Computed values

We ran LAK on r²SCAN geometries on InP (F-43m) with Mg on 6.25% of the In sites (1.2×10²¹ cm⁻³) (periodic array of neutral dopants, at the undoped r2SCAN+rVV10 lattice, no spin-orbit coupling) (remark: the same calculation in HSE06 missed its lab check) and found that its calculated change in the band gap on doping (between the host-like band edges) is 0.103 eV.
When the transition state of the gas-phase protolysis Pt(MeCp)(CH3)3 + HCOOH → Pt(HCOO)(MeCp)(CH3)2 + CH4 (singlet path, step 2 of 2) is calculated with ωB97X-D3(BJ), the magnitude of the imaginary frequency is 57 cm-1, the Pt-H distance (additional bond between the two reactants) is 1.94 Å, the Pt-H Mayer bond order (additional bond between the two reactants) is 0.18 and the total Hirshfeld charge on the first reactant's atoms is 0.62 e.
When gaseous Fe(C2H4)(CO)4 (name: tetracarbonyl(ethylene)iron) is calculated with ωB97X-D3(BJ), the shortest Fe-C distance (center to ligand) is 1.799 Å, the longest Fe-C distance (center to ligand) is 2.082 Å, the smallest C-Fe-C angle is 91 degrees, the largest C-Fe-C angle is 176 degrees, the smallest C-Fe-C2H4 angle is 88 degrees and the largest C-Fe-C2H4 angle is 123 degrees.
When the reaction SiH3CH3* → CH3* + SiH3* on Si-terminated IrSi(011) (axes b < a < c) precovered with 3.2 (Cp) per nm² (1.57 nm² cell) is calculated with rev-vdW-DF2 (remark: this method missed its lab check on clean surfaces' barriers; only an estimate, as no saddle converged), the activation barrier from the adsorbed reactant is 1.90 eV, the reverse activation barrier from the separately adsorbed products is 3.17 eV and the energy of the transition state relative to the gas-phase reactant is 1.59 eV.
We ran ωB97M-V//ωB97X-D3(BJ) on gaseous ScCp2 (name: bis(cyclopentadienyl)scandium) and found that its change in the cation's energy on relaxing from the neutral's geometry is -0.17 eV.
When layered hexagonal AlN co-doped with 25 cat% Mg and 25 cat% Ti, held flat (stress-free, one quasi-random Al24Mg12Ti12N48 cell) is calculated with HSE06 on r²SCAN+rVV10 geometries (remark: not checked against measurements), the energy relative to the wurtzite phase is 20.6 meV per formula unit.
We ran harmonic transition-state theory on RPBE//rev-vdW-DF2 on Pt(CH2CHCH2)(CH2CHCH) dissociation into Pt(CH2CHCH2) and CH2CHCH on the Si-terminated (011) surface of PtSi (lattice axes b < a < c) (remark: the barrier may be far too high, as the path may not begin at the reactant's lowest pose; DFT didn't follow the whole path) and found that its log10 of the forward rate constant in s⁻¹ (200 °C) is 5.0, its log10 of the forward rate constant in s⁻¹ (300 °C) is 6.4, its log10 of the forward rate constant in s⁻¹ (400 °C) is 7.4 and its log10 of the backward rate constant in s⁻¹ (300 °C, per site at unit coverages) is 2.1.
We ran ωB97M-V/SMD//B3LYP-D4 on the aqueous cleavage of the Si-Si bond of SiH(OH)-SiH2 in the ring SiH(OH)(SiH2)3 (a cluster model of amorphous silicon) by OH⁻ (3 further explicit waters, etchant at 1 mol/L, associative path) (remark: this method missed its lab check) and found that its Gibbs energy barrier at 25 °C (largest rise from the reactants or any minimum reached first) is 47.6 kJ/mol, its log10 of the Eyring rate per bond in s⁻¹ (25 °C, 1 mol/L of etchant) is 4.5 and its log10 of the second-order Eyring rate constant per bond in L mol⁻¹ s⁻¹ (25 °C, dilute limit) is 7.5.
When β-magnesium silver antimonide (P4/nmm) (r2SCAN structure) is calculated with DFT-r2SCAN, the product ρλ of resistivity and mean free path (constant mean free path, along a) is 68.4 ×10⁻¹⁶ Ω m², the product ρλ of resistivity and mean free path (constant mean free path, along c) is 76.6 ×10⁻¹⁶ Ω m² and the product ρλ of resistivity and mean free path (constant mean free path, from the conductivity's mean over directions) is 71.0 ×10⁻¹⁶ Ω m².
When an O atom (in ClMoO2; bonded to Mo, and to In of the surface; one of 2 alike) of the adsorbed product of the step MoO2Cl2 → MoO2Cl* + Cl* on In2O3(111) (bixbyite, clean surface) (coverage 0.56 per nm²) is calculated with r²SCAN ΔSCF on r²SCAN+rVV10 geometries (remark: not checked against measurements; the product may have lower forms), the core-level O 1s binding-energy shift (relative to O bonded to Mo in gaseous MoO2Cl2) is -1.90 eV, the initial-state part of the O 1s shift (relative to O bonded to Mo in gaseous MoO2Cl2) is -0.52 eV and the final-state (screening) part of the O 1s shift (relative to O bonded to Mo in gaseous MoO2Cl2) is -1.38 eV.
We ran LAK on NiZr3O (Cmcm) (r2SCAN structure, axes a < c < b) and found that its ballistic conductance per area (across the (111) plane) is 0.533 ×10¹⁵ S/m².
When SiHN(C(CH3)(NCH(CH3)2))(CH(CH3)2) adsorbed on Ni/Si-terminated NiSi(010) (axes b < a < c) is calculated with RPBE//rev-vdW-DF2 (remark: the same calculation in rev-vdW-DF2 missed its lab check), the formation energy (against CH4(g), NH3(g), SiH4(g) and H2(g)) is 7.89 eV.
When the reaction CH2CHCH2* → CH2CHCH* + H* on Al/Ni-terminated NiAl(110) is calculated with optB88-vdW//rev-vdW-DF2 (remark: not checked against measurements), the reaction energy (each species adsorbed separately) is 0.27 eV.
When Ga4NiLu (Cmcm) (r2SCAN structure, axes a < c < b) is calculated with HSE06 + Boltzmann transport with a constant mean free path (remark: the same calculation in r2SCAN missed its lab check; so anisotropic that a polycrystal's value can lie far from the mean), the apparent carrier density from the size of the mean Hall coefficient at 295 K is 2.41 ×10²² cm⁻³ and the Hall mobility at 295 K per nm of mean free path is 1.61 cm²/(V s).
We ran r²SCAN+rVV10 on Sm-substituted polar orthorhombic Hf0.5Zr0.5O2 with Sm on 12.5% of cation sites and 3.12% of the O sites vacant to compensate it (stress-free, one quasi-random Hf14Zr14Sm4O62 cell, single domain, axis 1 the long one and 3 along the polarization as counted from fluorite) (remark: not checked against measurements; the polar phase is strongly distorted; functionals disagree widely) and found that its piezoelectric constant d33 is 0.6 pm/V and its piezoelectric constant d33,f of a clamped film (along c) is 0.22 pm/V.
When gaseous Al(CH2Ph)Cl2 (name: (benzyl)dichloroaluminium) is calculated with ωB97M-V//ωB97X-D3(BJ), the change in the cation's energy on relaxing from the neutral's geometry is -0.40 eV.
We ran DFT-r2SCAN on a zinc atom occupying a gallium lattice site in CuAu-I ordered GaInAs2 (P-4m2) (In and Ga in alternate (001) planes (the real alloy is mostly random), charge -1, atom: Ga with 4 As at 2.44 to 2.49 Å, 4.2 Å from the defect) and found that its Bader charge of Ga (ground state) is 0.68 e and its change in the Bader charge of Ga (from the perfect crystal) is 0.00 e.
When a Zn atom (bonded to 4 O at 1.93 to 2.05 Å) (the highest in coupling of 3 such) in amorphous In-Zn-O with In:Zn = 1:5 (defect-free, quenched sample 2) is calculated with DFT-r2SCAN (remark: such values missed their lab check; a learned potential made the glass; the sign means little, as η is near 1), the quadrupole coupling C_Q of ⁶⁷Zn is 25.1 MHz and the field-gradient asymmetry η is 0.91.
We ran r²SCAN + T-matrix on a gold atom occupying a zinc lattice site in indium gallium zinc oxide (R3m) (ordered model, charge +1) (remark: not checked against measurements; the defect's scattering is probably a little low; a weak resonance can come from the cell's size; the real, disordered material conducts heat much less well) and found that its resonant phonon-scattering frequency is 2.0 THz.
When an N dangling bond (backed by two Si) near the interface of Si3N4 on Si(111) (3.1 Å into the amorphous Si3N4 from interface 2, Fermi level at the VBM of Si, against H2 molecules) is calculated with DFT-r2SCAN (remark: one site in one model; not checked against measurements), the formation energy from the H-passivated site (charge -1) is 1.21 eV.
When cyclo[C(CH3)N(CH3)SiN(CH3)] adsorbed on Ru(10-11) is calculated with optB88-vdW//rev-vdW-DF2 (remark: the same calculation in rev-vdW-DF2 missed its lab check), the formation energy (against CH4(g), NH3(g), SiH4(g) and H2(g)) is 1.14 eV.
We ran rev-vdW-DF2//r²SCAN+rVV10 on SiH3Cl adsorbed on amorphous SiO2 with 4.1 OH per nm² (coverage 0.69 per nm², intact) (remark: the same calculation in r2SCAN+rVV10 missed its lab check; one small patch, and a learned potential made the glass; the surface is metastable, as it has a lower form) and found that its adsorption energy (negative if bound) is -0.52 eV.
When an isolated pair of neutral Ir and Au atoms (lowest electronic state found, relative to the separate atoms) is calculated with scalar-relativistic r²SCAN (remark: not checked against measurements), the interaction energy (1 Å apart) is 332.1 eV and the interaction energy (1.1 Å apart) is 206.3 eV.
When the aqueous cleavage of the Si-O bond of Si(OH)-O at a corner of the prism Si6O9, on the edge between its two triangles, whose other corners bear H (a cluster model of SiO2) by acid hydrolysis with H3O⁺ (3 further explicit waters, etchant at 1 mol/L, associative path) is calculated with ωB97M-V/C-PCM//B3LYP-D4 (remark: this method missed its lab check; in ωB97M-V/SMD it lies below a neighboring minimum, so is no barrier from that side; probably too high, as the hydronium must stay beside the bond), the Gibbs energy of the third transition state relative to the separated reactants (Si-O breaks and H transfer, 25 °C) is 96.2 kJ/mol.